isolated neutral Rb–Te atom pair, lowest electronic state found, relative to the separate atoms by scalar-relativistic MP2 (remark: not checked against measurements) => interaction energy (2.6 Å apart) -1.062 eV
amorphous SiO2 with 4.1 OH per nm², reaction phenol → OPh* + H* (by O-H scission, opening one of the surface's Si-O bonds), 1.45 nm² cell, gas at 10 Pa by transition-state theory on r2SCAN+rVV10 (remark: this method missed its lab check on sticking probabilities; a lower path may exist; one patch of a glass that a learned potential made; the adsorbed and transition states count from slightly different forms of the surface; the slab has a lower form; with estimated vibrations) => log10 of the prefactor of the reaction from the adsorbed state in s⁻¹ (250 °C) 13.3, log10 of the rate constant of the reaction from the adsorbed state in s⁻¹ (250 °C) -1.1
amorphous In-Ga oxide (In:Ga = 3:1), O atom (bonded to 2 In and 1 Ga at 1.83 to 2.18 Å), defect-free, quenched sample 3 by r2SCAN (remark: such values missed their lab check; a learned potential made the glass) => quadrupole coupling C_Q of ¹⁷O 6.20 MHz, field-gradient asymmetry η 0.35
gas-phase dissociative ionization e⁻ + SnH3(OiPr) → SnH2(OiPr) + H⁺ + 2 e⁻ by CCSD(T)//ωB97X-D3(BJ) (remark: not checked against measurements) => thermochemical threshold energy at 0 K 16.75 eV
surface decomposition of SiBr$_{2}$I$_{2}$* to SiBr$_{2}$I* + I* on the Si termination of Mo$_{3}$Si(110) by rev-vdW-DF2 (remark: this method missed its lab check; the barrier may be too low, as DFT didn't follow the whole path; the saddle is mainly another motion than the bond's breaking) => activation barrier from the adsorbed reactant 0.35 eV, energy of the transition state relative to the gas-phase reactant -1.99 eV
isolated neutral Na–As atom pair, lowest electronic state found, head-on collision, by centre-of-mass energy by scalar-relativistic r2SCAN (remark: not checked against measurements) => distance of closest approach (at 1000 eV) 0.4484 Å, distance of closest approach (at 3000 eV) 0.2957 Å
(110) face of bare molybdenum, ordered monolayer of the alkyne C20H38 (R-C≡CH → RCC* + ½ H2, R = octadecyl), 4.09 molecules per nm², 2 per cell by rev-vdW-DF2 (remark: this kind of calculation missed its lab check; such changes were mostly too negative) => change in work function on coating -0.89 eV
gaseous B(CF3)2⁺, singlet, rearranged, cation of: bis(trifluoromethyl)boron by ωB97X-D3(BJ) => Hirshfeld charge on the B atom 0.21 e
bixbyite In2O3 (Ia-3), Cu on In's site, charge 0, spin 1, on the In site with 6 O at a mean 2.18 Å, about S6 symmetry, nucleus: In with 6 O at 2.13 to 2.22 Å, 3.3 Å from the atom with the most spin, mean of 6 alike by HSE06 (remark: the isotropic part lacks core polarization) => isotropic ¹¹⁵In hyperfine coupling a -31.9 MHz, axial ¹¹⁵In hyperfine coupling b (A∥ = a + 2b) 0.18 MHz
tetragonal (P42/nmc) ZrO2 with N on 3.12% of the anion sites and compensating vacancies on 1.56% of the O sites, clamped to the polar phase's (111) plane at -2% biaxial strain, in its own lowest orientation, Zr32O61N2 cell by LDA (remark: the same calculation in r2SCAN+rVV10 missed its lab check) => mean static permittivity (at fixed strain) 38.8, static permittivity normal to the film (at fixed strain, with its fourfold axis at about 55° to the film's normal) 48.5, lowest principal static permittivity (at fixed strain) 21.7, middle principal static permittivity (at fixed strain) 34.7, highest principal static permittivity (at fixed strain) 60.0
β-ZrF4(-111), reaction ZrBr* + F* + HBr(g) → ZrBr2* + HF(g) at a top Zr atom (originally bonded to 6 F), 1.80 nm² cell by rev-vdW-DF2//r2SCAN+rVV10 (remark: not checked against measurements; a state may be metastable) => reaction energy of the ligand's uptake 0.61 eV
near-interfacial In-site Si in a heterostructure of amorphous Al$_{2}$O$_{3}$ on bixbyite-phase In$_{2}$O$_{3}$(001), 3.7 Å into the bixbyite In2O3 from interface 1 by HISS (remark: one site in one model; shallow levels aren't counted) => stable charge across the gap of bixbyite In2O3 1 e
the reaction CCHC* → CCC* + H* on Al-terminated Al3Ta(110) by r2SCAN+rVV10//rev-vdW-DF2 (remark: the same calculation in rev-vdW-DF2 missed its lab check) => activation barrier from the adsorbed reactant 1.38 eV
disordered RuO2 layer on Ru(0001), with 3.8 OH per nm² (a model of ruthenium's native oxide), reaction MoCl5 → MoCl4* + Cl* at a full inhibitor layer of (dimethylamino)trimethylsilane (bound by SiMe3(NMe2) + H* → SiC3H9* + C2H7N; 2.5 per nm²), less one molecule per cell,, 1.57 nm² cell by r2SCAN+rVV10 (remark: not checked against measurements; one patch of a glass that a learned potential made) => transition-state energy (relative to the separated reactants) -1.41 eV, activation barrier (from the adsorbed state) 0.12 eV, shift of the transition-state energy by the inhibitor (inhibited less uninhibited surface, each at its best site) 0.84 eV, reaction energy (from the separated reactants to the adsorbed products) -1.48 eV
the reaction H2* → 2 H* on Al/Sc-terminated Al3Sc(111) precovered with 13.8 N per nm², 1.16 nm² cell by optB88-vdW//rev-vdW-DF2 (remark: the same calculation in rev-vdW-DF2 missed its lab check on clean surfaces' barriers; the surface itself rearranges; counts from the reactant's rearranged layer; the layer is metastable; it binds differently on the clean surface) => energy of the transition state less that on the clean surface, both relative to the gas 0.48 eV
amorphous In-Ga-Zn oxide (In:Ga:Zn = 4:2:3), Ga atom (bonded to 4 O; 2.86 Å from the defect) at an O vacancy holding one H (charge +1; as H on metal; the missing O was bonded to 1 In, 1 Ga and 2 Zn; nearest metals Zn at 1.9 Å, Zn at 2.0 Å, Ga at 2.9 Å, Ga at 3.0 Å and In at 3.7 Å) by r2SCAN (remark: such values missed their lab check; a learned potential made the glass; includes a lasting rearrangement of the glass) => quadrupole coupling C_Q of ⁷¹Ga 20.7 MHz, field-gradient asymmetry η 0.37
InGaZnO$_{4}$ (amorphous, low density, 4.75 g/cm³), O atom (bonded to 2 In and 1 Ga; 3.57 Å from the defect) at an O vacancy holding two H (charge +2; as one H on metal and a hydroxyl; the missing O was bonded to 1 In, 1 Ga and 1 Zn; nearest metals Ga at 1.8 Å, In at 2.1 Å, Zn at 2.6 Å, Ga at 3.1 Å and Zn at 3.8 Å) by HSE06 on r2SCAN geometries (remark: such values missed their lab check; a learned potential made the glass) => quadrupole coupling C_Q of ¹⁷O 6.25 MHz
solid Al(C9H11F6N2O)(Me)2 (C9H11F6N2O has SMILES CN(C)CCN=C(C=C([O-])C(F)(F)F)C(F)(F)F), molecular crystal, space group P21/c, 4 formula units per primitive cell, hypothetical packing copied from the In analogue, an ordered model of a disordered crystal by rev-vdW-DF2 => density 1.504 g/cm³, lattice constant along the unique axis 10.440 Å, lowest optical phonon wavenumber at Γ 6 cm-1
Si$_{36}$F$_{8}$O$_{68}$ model of FSG (SiOF) containing 7 atom % F, one H2O molecule by transition-state theory on r2SCAN on r2SCAN+rVV10 geometries (remark: not checked against measurements; the glass is a bond-switching model; uncertain by an order of magnitude or more; a real film may be far more permeable; in some cells one of the path's saddles is unconfirmed, so the barrier may be too low) => log10 of the permeability in mol/(m s Pa) (dilute gas, 200 °C, median over 5 cells) -17.0, log10 of the permeability in mol/(m s Pa) (dilute gas, 400 °C, median over 5 cells) -16.4, log10 of the permeability in mol/(m s Pa) (dilute gas, 900 °C, median over 5 cells) -15.5
aqueous-phase reaction between SiHF$_{3}$ and H$_{2}$O$_{2}$ forming H$_{2}$O and SiF$_{3}$(OH), undissociated molecules at 1 mol/L in pure water, no explicit solvent by LC-ωPBE-D3(BJ)/SMD//B3LYP-D4 (remark: checked against only a few measurements) => Gibbs energy of reaction at 25 °C -442.9 kJ/mol
the reaction CH3C(CH)OH* → CH3C(CH)O* + H* on Al-terminated RuAl(100) by rev-vdW-DF2 (remark: not checked against measurements) => reaction energy (each species adsorbed separately) -0.93 eV
gaseous AlMeF2, name: difluoro(methyl)aluminium by CCSD(T)//ωB97X-D3(BJ) (remark: not checked against measurements) => adiabatic electron affinity 0.40 eV, anion vertical detachment energy 1.35 eV
C$_{2}$H$_{4}$ adsorbed on the (131) surface of C54-phase TiSi$_{2}$ with mixed Si/Ti termination (lattice parameters a < b < c) by optB88-vdW//rev-vdW-DF2 (remark: the same calculation in rev-vdW-DF2 missed its lab check) => adsorption energy (negative if bound) -1.31 eV, formation energy (against CH4(g) and H2(g)) 1.01 eV
wurtzite GaN alloyed with In at 16.7% of the cation sites, (0001) film at +2% biaxial strain, one quasi-random Ga40In8N48 cell, single domain by PBEsol (remark: the same calculation in r2SCAN+rVV10 missed its lab check) => piezoelectric constant d33,f of a clamped film (along its normal) 3.56 pm/V